Calculated properties

We ran HSE06 (relaxed in HSE06) on interstitial H in amorphous In-Sn-Zn oxide (In:Sn:Zn = 4:1:1) (150-atom sample no. 6, Fermi level at the conduction band minimum, against ½H2) (remark: a learned potential made the glass; not checked against measurements) and found that its formation energy at the most stable site in charge state +1 is -1.59 eV, its defect formation energy at the lowest-energy site (q = -1, only the hydride counted for q = -1) is 1.38 eV and its lowest formation energy over all sites for a hydroxyl next to two trapped electrons at charge -1 is 0.34 eV.
When an N atom (bonded to 3 Ga at 1.81 to 1.89 Å; 2.7 Å from the defect's centre; 1.2 Å into the GaN from the interface at the N face (000-1) of GaN) at an N vacancy (charge +3; 3.3 Å into the GaN from the interface at the N face (000-1) of GaN) in a stack of polar-oriented GaN with Si3N4 overlayers is calculated with PBEsol ΔSCF on HSE06 geometries (remark: atoms' shifts narrowly missed their lab check; one small model of the interface; a final state kept from drawing electrons into an empty level), the EB(N 1s, with defect) − EB(N 1s, same atom without defect) is 1.49 eV, the ΔEB^initial(N 1s) vs. the same atom without the defect is 1.70 eV and the core-hole screening contribution to the N 1s shift with respect to the same atom in the absence of the defect is -0.21 eV.
When one impact of a neutral 50 eV Ar atom on bare Ru(0001) (incident along the normal, on a line that passes 0.77 Å from Ru at the top and 1.30 Å from Ru 2.0 Å below the top, slab at 0 K, depths below the host's highest atom, negative above it) is calculated with r2SCAN molecular dynamics (remark: one trajectory, not a mean), the depth z of the projectile 0.8 fs into the simulation is -4.02 angstrom, the depth z of the projectile 5 fs into the simulation is -3.37 angstrom, the depth z of the projectile 9.2 fs into the simulation is -2.72 angstrom, the depth z of the projectile 13.4 fs into the simulation is -2.07 angstrom, the depth z of the projectile 17.8 fs into the simulation is -1.43 angstrom and the depth z of the projectile 22 fs into the simulation is -0.97 angstrom.
When an extra Ir atom in amorphous TiSi2O6 (mean over cells' lowest sites) is calculated with r2SCAN+rVV10 on r2SCAN geometries (remark: not checked against measurements; a learned potential made the glass), the (+2/+3) charge transition level above the VBM is 0.79 eV, the (+1/+2) charge transition level above the VBM is 1.42 eV, the (0/+1) charge transition level above the VBM is 2.26 eV and the acceptor ionization energy (−1/0) is 3.01 eV.
We ran rev-vdW-DF2 on the band of the antisymmetric La-O stretch of O bonded to Hf and three La (one mode per cell) at the reacting site after the step HfCl4 → HfCl3* + Cl* on bare hexagonal La2O3(0001) (1.2 nm² cell) (remark: other bonds also changed, which the equation doesn't show; the product may have lower forms) and found that its bond length averaged over the stretching bonds is 2.451 angstrom.
When the reaction SiBr2I* → SiBrI* + Br* on Sc/Si-terminated ScSi(010) (axes c < a < b) is calculated with optB88-vdW//rev-vdW-DF2 (remark: not checked against measurements), the surface reaction energy ΔE, each adsorbate in its own cell is -1.00 eV.
We ran HSE06 on a pair made of a substitutional Te dopant and a substitutional As dopant in Si (lowest-energy configuration for each charge state) (remark: the pair may not be bound) and found that its lowest principal value of the defect elastic dipole, q = +2, Fermi energy at the valence-band maximum (expansion positive) is 7.9 eV, its intermediate principal value of the elastic dipole tensor (positive = expansive) for charge state +2, Fermi level at the VBM is 7.9 eV and its largest elastic dipole eigenvalue at charge +2, Fermi energy at the valence-band maximum (positive if the lattice expands) is 16.0 eV.
When randomly placed Al atoms on Y sites in hexagonal YAl3 [P63/mmc] (defect-to-lattice-site ratio 6.2:100, corresponding to 25% of the yttrium positions) is calculated with PBEsol, the Fermi-level DOS per atom is 0.37 states/(eV atom).
When the reaction O-H* + Ta(NtBu)(NEt2)3 → O-Ta(NtBu)(NEt2)2* + HNEt2 (first ligand exchange) on hydroxylated m-HfO2(001) (7.6 bridging OH nm⁻²) (slab model with a 1.06 nm² lateral cell) is calculated with r2SCAN+rVV10, the ZPE correction to the adsorption energy of the unreacted adsorbed state is -0.01 eV and the ZPE contribution to the overall reaction energy, with reactants and products both at infinite separation is -0.01 eV.
When C on O's site next to Ga on Zr's site in monoclinic ZrO2 [P21/c] (charge 0, spin 1/2, on the O site with 3 Zr at a mean 2.09 Å, about C1 symmetry, nucleus: Zr with 7 O at 2.05 to 2.30 Å and 1 C at 2.76 Å, 2.76 Å from the atom with the most spin) is calculated with HSE06 (remark: this charge is never the stable one), the CQ(⁹¹Zr) is -28.0 MHz, the quadrupole asymmetry parameter is 0.45, the spin density integrated over the atom's Voronoi cell is 0.041 electrons, the local s-channel spin population (PAW-sphere projection) is 0.001 electrons, the d-projected spin magnetization within the atom's PAW sphere is 0.024 electrons and the f-orbital spin population in the atom's PAW sphere is 0.001 electrons.
We ran r2SCAN on As incorporated on the Ta sublattice in Aurivillius-phase Ta2Bi2SrO9 [Cmc21] (remark: this charge state isn't settled) and found that its Q_Bader(As), q = +2 is 2.87 e.
When the reaction Ni(CH3NC(CH3)NCH2)(Me-amd)* → Ni(Me-amd)* + CH3NC(CH3)NCH2* on Ni(111) (Me-amd: N,N'-dimethylacetamidinate) is calculated with optB88-vdW//rev-vdW-DF2 (remark: the same calculation in rev-vdW-DF2 missed its lab check; the barrier may be too low, as DFT didn't follow the whole path; DFT didn't follow the whole path), the activation energy from the adsorbed reactant is 0.97 eV.
We ran r2SCAN on a Ga atom (neighbours O at 1.83, 1.86, 1.87 and 1.88 Å; nearest metal Zn at 3.02 Å; 4.62 Å from the defect) at an O vacancy (charge +1; the missing O was bonded to 2 Ga and 1 Zn; nearest metals Ga at 1.9 Å, Zn at 2.5 Å, Zn at 2.9 Å, Ga at 3.2 Å and Ga at 3.5 Å) in a-Ga-Zn-O (cation ratio Ga:Zn = 2:1) (remark: a learned potential made the glass; this form is never the stable one in HSE06) and found that its l = 0 component of the spin population in the atom's PAW augmentation sphere is 0.013 electrons, its p-orbital spin population in the atom's PAW sphere is 0.011 electrons and its d spin density integrated over the atom's PAW sphere is 0.001 electrons.
When Fe on Ga's site next to interstitial Be in wurtzite GaN [P63mc] (charge +1, spin 2, about Cs symmetry, nucleus: Ga with 4 N at 1.88 to 2.02 Å and 1 Be at 2.27 Å, 3.6 Å from the atom with the most spin, mean of 2 alike) is calculated with r2SCAN on HSE06 geometries, the ⁶⁹Ga quadrupole coupling constant is 35.3 MHz and the spin density integrated over the atom's Voronoi cell is 0.006 electrons.
When a hydroxyl's O at interstitial H (charge -1; with two electrons trapped on metals) in amorphous In-Ga-Zn oxide (In:Ga:Zn = 1:2:1) is calculated with r2SCAN (remark: such values missed their lab check; a learned potential made the glass; some sites may ionize in a larger cell; most sites include a lasting rearrangement of the glass; most sites are probably less stable than at charge +1), the absolute value of C_Q(¹⁷O), averaged over the 5 sites with 2 In + 1 Ga coordination is 5.30 MHz.
When the band of the Si-O stretch of O bonded to Ru and Si (mixed with the Si-O stretch of OH bonded to Si; the lower in wavenumber of 2 such; one mode per cell) at the reacting site after the step O-H* + O-Ru(C5H5)* → (O)2Ru* + CpH (earlier: RuCp2 binds at O-H and loses Cp as CpH) on OH-terminated amorphous SiO2 (4.1 OH nm⁻²) (computational cell 1.5 nm² in area) is calculated with rev-vdW-DF2 (remark: one small patch, and a learned potential made the glass; the product may have lower forms), the bond length averaged over the stretching bonds is 1.632 angstrom.
When a pair made of a vacant N site and Ge incorporated on the Al sublattice in AlN (total magnetization (μB): 0 for q = +2, 1 for q = +1) is calculated with DD-r2SCAN + one-dimensional multiphonon theory with HSE06 coupling (remark: from an extrapolated curve; other routes probably dominate; such values missed their lab check badly, and real capture can be far faster), the direct multiphonon electron capture cross-section at room temperature, charge state +2 is 5.5e-23 cm².
When the reaction Si-O + NH3 → Si-NH2 + H-O of one molecule with one Si-O bond in amorphous-phase HfSiO4 (at one 1.59 Å bond picked for a low transition state, with the attacked Si bonded to 4 O, and the leaving O to 1 Si and 1 Hf at an angle of 117° to the bond, before the molecule comes) is calculated with r2SCAN+rVV10 (remark: a learned potential made the glass), the partial charge of the attacked silicon from Bader analysis is 3.24 e and the QTAIM charge of the leaving O atom is -1.45 e.
When the band of the Si-H stretch of SiH2 bonded to two O (2 modes per cell) at the reacting site after the step O-SiH2(NHtBu)* + H2O → O-SiH2(OH)* + tBuNH2 (earlier: SiH2(NHtBu)2 binds at O-H and loses NHtBu as tBuNH2) on OH-terminated amorphous InGaZnO4 (6.9 OH nm⁻²) (computational cell 1.2 nm² in area) is calculated with r2SCAN+rVV10 (remark: one small patch, and a learned potential made the glass; the product may have lower forms), the bond length averaged over the stretching bonds is 1.481 angstrom and the Cartesian interatomic force constant along the bond is 16.6 eV/Å².
We ran LAK on r2SCAN geometries on an O atom (bonded to 5 In; 3.30 Å from the defect) at interstitial H (charge +1; as a hydroxyl; nearest metals Ga at 2.6 Å, In at 2.6 Å, In at 2.8 Å, In at 3.0 Å and In at 3.3 Å) in non-crystalline In–Ga–Zn oxide with [In]:[Ga]:[Zn] = 4:1:1 (remark: such values missed their lab check; a learned potential made the glass; the structure isn't a minimum in HSE06; includes a lasting rearrangement of the glass) and found that its C_Q(¹⁷O) is 1.45 MHz.
We ran HSE06 on r2SCAN geometries on a Zn atom (bonded to 4 O; 2.55 Å from the defect) at interstitial H (charge -1; as a hydroxyl; nearest metals Zn at 2.5 Å, Zn at 2.6 Å, Ga at 2.7 Å, In at 2.9 Å and Zn at 3.0 Å) in amorphous In-Ga-Zn oxide (In:Ga:Zn = 1:1:2) (remark: such values missed their lab check; a learned potential made the glass; metals trap two of the electrons, and in HSE06 such forms are almost never as stable as charge +1; includes a lasting rearrangement of the glass) and found that its ⁶⁷Zn quadrupole coupling constant (C_Q) is 19.2 MHz.
We ran HSE06 (partly with r2SCAN force constants) + T-matrix and Boltzmann transport on a B interstitial defect in GaP (q = +1, n_def = 1 × 10²⁰ cm⁻³, no scattering by free carriers) (remark: the same calculation in r2SCAN missed its lab check on dopants that give free carriers; the defect's scattering is probably a little low; from a small supercell, whose images affect the defect strongly) and found that its average rate of phonon scattering by defects at 0.5 THz from bond-stiffness changes alone is 0.099 ns⁻¹, its average rate of phonon scattering by defects at 1 THz from bond-stiffness changes alone is 2.7 ns⁻¹, its average rate of phonon scattering by defects at 1.5 THz from bond-stiffness changes alone is 110 ns⁻¹, its average rate of phonon scattering by defects at 2 THz from bond-stiffness changes alone is 71 ns⁻¹ and its average rate of phonon scattering by defects at 3 THz from bond-stiffness changes alone is 67 ns⁻¹.
We ran r2SCAN+rVV10 on a 6-atom Pd cluster on bare wurtzite ZnO(10-10) (unreacted with the surface) (remark: this method missed its lab check) and found that its flat-lying to heaped or upright conversion energy is -0.26 eV.
We ran RPBE on Ag at the Mo(110)/TiN(001) coincidence interface (interfacial solute density of one atom per 0.84 nm², 12:10 surface cells in coincidence at 26.2°, TiN side strained by -1.9% and -4.1%) (remark: not checked against measurements; an idealized interface, with no sites tried inside the TiN) and found that its solute segregation energy to the lowest-energy site from a substitutional site in bulk Mo (negative if bound) is -1.12 eV.
We ran HSE06 on hydrogen interstitial defect in a-Sn-Zn-O, Sn/Zn = 1/1 (average over sites) (remark: a learned potential made the glass; not checked against measurements; the RPA puts such levels lower in energy) and found that its level depth EC − ε(+1/-1) with charge -1 limited to the hydride form is -1.09 eV.
We ran r2SCAN on Na_i in amorphous MoN (starting positions at the largest voids, after relaxation, mean over sites) (remark: not checked against measurements; a learned potential made the glass; the glass settled further at some sites) and found that its solution energy relative to bulk Na is 0.13 eV.
When the Ta_4 cluster supported on bare rutile TiO2(110) (lowest total energy among the structures sampled, no cluster-surface reaction) is calculated with rev-vdW-DF2 (remark: the same calculation in r2SCAN+rVV10 missed its lab check; rests on an intact structure that is metastable against reacting with the surface; depends on the slab's thickness), the energy per atom above the bulk-metal reference is 1.50 eV, the binding energy per atom relative to free atoms (positive = bound) is 6.75 eV and the fragmentation energy into adsorbed clusters of 2 and 2 atoms is 1.06 eV.
When an antiparallel bilayer of WGe2N4 in AbBcBbA AcCbCcA stacking (stacking listed bottom to top, anions in uppercase) is calculated with r2SCAN+rVV10 (remark: not checked against measurements), the energy relative to AbBcBbA BaAcAaB stacking is 104.69 meV per unit cell and the vertical separation between the closest atomic planes of neighboring layers is 3.397 angstrom.
We ran LAK on r2SCAN geometries on zinc-blende SiC (3C, F-43m) with 6.25% Ti substitution on the C sublattice (3.0×10²¹ dopants/cm³) (without spin-orbit coupling, r2SCAN cell size and shape kept as before doping, periodically spaced neutral dopants, local point group 3m) (remark: not checked against measurements; the valence band edge is ill-defined) and found that its calculated mean energy of the lowest impurity band in the gap above the valence band edge is 1.14 eV, its calculated impurity band bottom of the lowest in-gap band, above the VBM is 0.88 eV, its calculated upper edge of the lowest in-gap impurity band above the VBM is 1.45 eV, its lowest in-gap IB filling is 100 %, its Ti character of the lowest in-gap impurity band is 45 % and its share on Ti's neighbours of the lowest impurity band in the gap is 23 %.
We ran HSE06 on O_i near the SiO2/Si0.5Ge0.5(001) interface, Si0.5Ge0.5 coherently strained to Si (0.3 Å into the amorphous SiO2 from interface 1, bonded to 2 Si at charge 0, bonded to 2 Si at charge -2, Fermi level at the VBM of Si0.5Ge0.5, against O2 molecules) (remark: one site in one model; its rebonding leaves an atom further out short of a bond; not checked against measurements) and found that its formation energy of the -1 charge state is -0.37 eV and its formation energy of the -2 charge state is 0.26 eV.
We ran HSE06-D3(BJ)//r2SCAN+rVV10 on the reaction Pb* + 2 F* + 2 CH4(g) → Pb vacancy + Pb(CH3)2(g) + 2 HF(g) at a top Pb atom (originally bonded to 7 F) on β-PbF2 (111) surface (periodic surface cell, 1.35 nm² in area) (remark: r2SCAN+rVV10 missed its lab check on which materials etch; may include a rearrangement of the surface; the vacancy's form may be peculiar to r2SCAN+rVV10) and found that its ΔE_rxn per atom removed (overall reaction) is 6.00 eV.
We ran ωB97X-D3(BJ) on Ti(CH3O)3F + CH3OH → Ti(CH3O)4 + HF (gas-phase protonolysis) and found that its entropy change of the reaction at 298 K and 1 bar is -14.0 J/(mol K) and its zero-point energy difference (products minus reactants) is -8.0 kJ/mol.